Calculated properties

Within RPBE ΔSCF on r2SCAN+rVV10 geometries, a surface Ru atom (bonded to 9 Ru, and to 2 C of the adsorbate; 0.1 Å above the adsorbate-free surface's top heavy atom) beside intact adsorbed RuCpEt(CO)2 on pristine ruthenium (0001) substrate (adsorption density 0.99 nm⁻²) (remark: its lab check passed, but had no case like this; at best metastable, as a reacted form is lower) is found to have a core-level Ru 3d5/2 binding energy (from the Fermi level, calibrated to one measured line) of 279.67 eV and a core-level Ru 3d5/2 binding-energy shift (relative to the substrate's own line) of -0.33 eV.